DFT results

TiNbWO8 (space group Amm2) was studied in HSE06 (remark: doubtful: the cell isn't fully relaxed), where its density of states within about 0.4 eV of the Fermi energy equals 0.004 states/eV per atom and its largest atomic spin magnetic moment equals 0.712 μB.